Simulation summary

At the r2SCAN with HSE06 band edges level, the point defect F_{S} in Dy₂OS₂ (Pnma) (Wyckoff 4c, x = 0.4, y = 0.25, z = 0.01) (remark: further charges may be stable) shows a number of singly occupied orbitals in the +1 charge state of 0.00 and a number of singly occupied orbitals in the 0 charge state of 1. According to r2SCAN, a statistically disordered mixed crystal of FeₓCo₁₋ₓSn₂ (x = 0.25) (I4/mcm) has a heat of mixing of 5.2 meV/atom, a regular-solution interaction parameter of 0.084 eV per shared site, a calculated density of 8.84 g/cm^3 and a V/V_Vegard − 1 of 0.5 %. According to r2SCAN, a LaPd₄Pt₂(101) slab (I4/mmm) (2 Pd termination above Pt) has a surface energy σ of 1.58 J m-2. At the r2SCAN+rVV10 level, Zr2NbSe6 (C2/m) shows a heat of formation of -1.32 eV atom⁻¹. According to r2SCAN, a Ge₂LaPd₂(101) slab (I4/mmm) (La termination above Pd) has an E_vac − E_F of 2.17 eV. At the PBE0 level, the Ge_{La}-Va_{La} complex in hexagonal lanthanum sesquioxide (remark: the host may rearrange around Ge_La–v_La(-4); Ge_La–v_La(-4) may not be converged; Ge_La–v_La can rearrange into a lower defect) shows a pairing energy (isolated defects minus complex) for Ge_{La}′ + Va_{La}′′′ -> (Ge_{La}–Va_{La})′′′′ of 0.09 eV. At the r2SCAN level, the Va_{Ca}-Fᵢ complex in CaF₂ (calcium difluoride) (Fm-3m) (remark: the host may rearrange around v_Ca(0)) shows a pairing energy (isolated defects minus complex) for Va_{Ca}× + Fᵢ× -> (Va_{Ca}–Fᵢ)× of 0.93 eV. According to r2SCAN, the point defect Va_{Se}× in SeZr₂ (Pnnm) (4g site at (0.18, 0.85, 0), under Se-rich conditions) has a formation energy before geometry optimization of 4.65 eV and a change in total magnetization of 0.0 Bohr magnetons. According to r2SCAN, the (100) surface of TbMgCo4 (F-43m) (ending in half a plane of Mg over 2 Co) (remark: 4f moments left out) has a magnetic moment within the atomic spheres of the uppermost Co atoms of 1.78 Bohr magnetons. At the r2SCAN with HSE06 band edges level, the point defect Va_{O} in NiAs-type baria (under the most favorable growth conditions for the defect) (remark: further charges may be stable) shows a formation energy E_f of the defect with charge +2 for a Fermi level at the top of the valence band of -4.71 eV, a formation energy E_f of the defect with charge +1 for a Fermi level at the top of the valence band of -2.57 eV and a formation energy E_f of the defect with charge 0 for a Fermi level at the top of the valence band of 0.78 eV. At the r2SCAN+U+rVV10 level, NiO₂ (nickel(IV) oxide) (P-3m1) shows a layer thickness d (between outermost atomic centres) of 1.89 Å, a strain ε of the layer when freed from the bulk of -0.2 %, an interlayer spacing in the crystal of 4.35 Å and a shortest interlayer contact of 2.94 Å. At the DD-RSH-CAM level, the point defect Ga_{In} in Ba₂GaInO₅ (Imma) (remark: further charges may be stable) shows a (2+/0) transition level above the valence band of 0.90 eV and a (2+/0) transition level below the conduction band of 3.23 eV. At the r2SCAN+rVV10 with HSE06 band edges level, N on Te's site in Nb2SiTe4 (P21/c) (site 4e at 0.38 0.52 0.62, in the growth that favours it most) shows a formation energy ΔE_f with the Fermi level at the center of the bandgap of 2.99 eV. According to r2SCAN, the (001) face of antipovite (Cu₅O₁₀P₂) (2 O termination above Cu, from the bulk band edges) has a conduction band minimum below the vacuum level of 5.72 eV. At the r2SCAN+rVV10 level, GeK₄Se₄ (P-43n) shows a shortest Ge–Se distance of 2.36 Å and a shortest K–Se distance of 3.27 Å. According to r2SCAN, an AlIrPtTi(001) slab (I-4m2) (a half-occupied layer of TiAl termination above IrPt) has an E_vac − E_F of 3.65 eV. According to r2SCAN, a beta-niobium hemicarbide(10-11) slab (Nb termination above Nb and C) has a surface energy σ of 2.81 J m-2. At the r2SCAN level, a FeMnSi₂(010) slab (P2₁) (FeSi termination above MnSi) shows an E_vac − E_F of 4.40 eV. At the HSE06 level, the point defect O_{P} in PRhSb (P2₁/c) shows a (+/0) donor level above the valence band of 0.27 eV, a (+/0) donor level below the conduction band of 0.46 eV, a (0/-) acceptor level above the valence band of 0.30 eV and a (0/-) acceptor level below the conduction band of 0.43 eV. According to r2SCAN with HSE06 band edges, N vacancy in BeGeN2 (I-42d) has an emission bandwidth at 300 K for hole capture by a center of charge 0 of 0.54 eV. According to r2SCAN+rVV10 with HSE06 band edges, the point defect N_{Te} in ordered Mg₀.₂Cd₀.₈Te (R3m) (Wyckoff site 3a, x = 0, y = 0, z = 0.35) has a (0/-) acceptor level above the valence band of 0.09 eV and a (0/-) acceptor level below the conduction band of 1.69 eV. At the HSE06 level, C on O's site next to Mo on In's site in bixbyite In2O3 (Ia-3) (remark: a level of C_O–Mo_In may be missing) shows a pairing energy (isolated defects minus complex) for E_F at the CBM of 2.01 eV and a pairing energy (isolated defects minus complex) for neutral pair from neutral constituents of 2.01 eV. At the r2SCAN level, Mn₂NiO₆ (P-31m) shows a μ_Ni of -1.76 Bohr magnetons, a μ_Mn of 2.28 Bohr magnetons and a μ_O of -0.23 Bohr magnetons. At the r2SCAN+rVV10 with HSE06 band edges level, interstitial Cu in alpha-SnO (P4/nmm) shows a (+/0) donor level above the valence band of 0.26 eV and a (+/0) donor level below the conduction band of 0.01 eV. At the r2SCAN with HSE06 band edges level, the point defect Va_{Li} in Ba₂LiN₄Re (P2₁/m) (remark: further charges may be stable) shows a (0/-) acceptor level above the valence band of 0.69 eV and a (0/-) acceptor level below the conduction band of 2.13 eV. According to r2SCAN+rVV10, an AgCsTe₃U(010) slab (Cmcm) (a half-occupied layer of Cs termination above 2 Te) has a surface energy σ of 0.31 J m-2. At the r2SCAN+rVV10 with HSE06 band edges level, the point defect Liᵢ in Rb₂PtCl₆ (rubidium chloroplatinate) (Fm-3m) (remark: further charges may be stable) shows an emission bandwidth at 300 K for hole capture by a center of charge 0 of 0.52 eV. At the r2SCAN level, a C₃Cr₂Sm₂(20-1) slab (C2/m) (Sm termination above C) shows an E_vac − E_F of 2.76 eV. At the r2SCAN level, an AuIn₂Na(010) slab (Cmcm) (Na termination above 2 In) shows a surface energy σ of 0.51 J m-2. According to HSE06, C on Sb's site in GaAlSb2 (I-42d) has a (0/-) acceptor level above the valence band of 0.02 eV and a (0/-) acceptor level below the conduction band of 1.39 eV. At the r2SCAN+rVV10 level, a dilute solid solution of tantalum in hexagonal Sb₂Te (remark: it replaces Sb; with a chemical potential of 0.0 eV for the replaced atom) shows a solution energy referenced to the solute's elemental chemical potential of 0.47 eV. At the HSE06 level, the (001) surface of Rb2CuBr2Cl2 (Cmce) (ending in Cl over Rb2CuBr2, from the bulk band edges) shows a conduction band minimum below the vacuum level of 4.98 eV.